Computed values

We ran LDA on the (10$\bar{1}$0) face of NiCuSb$_2$ (No. 164) (3.5 Å film) and found that its work function is 4.94 eV. We ran LDA on a (110) thin film of ruthenium diboride (about 7 Å thick) and found that its work function is 5.61 eV. We ran r2SCAN on a (100) film of Y2Zn2Al (about 10 Å thick (on the ordered crystal's own axes), with Gd for the outermost Y) and found that its work function is 2.85 eV. When a (100) thin film of Pd$_2$AuIn$_2$ (about 11 Å thick (on the ordered crystal's own axes), with Cu for the outermost In) is calculated with PBEsol, the work function is 4.51 eV. When the (110) surface of CuZnBi (F-43m) (6.6 Å film) is calculated with HSE06 (remark: doubtful), the work function is 4.39 eV. When the (001) face of PtSbAs (No. 198) (15.6 Å film) is calculated with PBEsol, the work function is 4.91 eV. When a $\mathrm{Br_{F}}$ center in a sheet of titanium(I) fluoride (1 in 18) is calculated with r2SCAN, the work function is 4.05 eV. We ran PBEsol on the (100) surface of YCuSb2 (P4/nmm) (10.6 Å film) and found that its work function is 4.21 eV. We ran HSE06 on the (110) face of CuInSn$_2$ (No. 123) (6.8 Å film) and found that its work function is 4.25 eV. We ran r2SCAN on the (101) face of Ca$_4$ZrPd$_5$ (No. 123) (10.1 Å film) and found that its work function is 3.42 eV. When the (110) face of cubic boron monophosphide (4.8 Å film) is calculated with r²SCAN+rVV10 (remark: doubtful), the work function is 6.00 eV. We ran PBEsol on the (110) face of NiZnAl$_4$ (No. 141) (8.2 Å film) and found that its work function is 4.52 eV.